ωB97X-D3(BJ) predicts that gaseous AlMe(SiMe3)⁻ (singlet, anion of: methyl(trimethylsilyl)aluminium) has a Al-C distance (center to ligand) of 2.051 Å, a Al-Si distance of 2.546 Å and a C-Al-Si angle of 92 degrees.

ωB97X-D3(BJ) predicts that an intermediate of the gas-phase ligand exchange Ru(EtCp)2 + Al(CH3)3 → Ru(EtCp)(CH3) + Al(EtCp)(CH3)2 (singlet spin state, old bonds retained alongside the new) has a Al-C distance (bond that the reaction forms) of 2.21 Å and a Al-C Mayer bond order (bond that the reaction forms) of 0.65.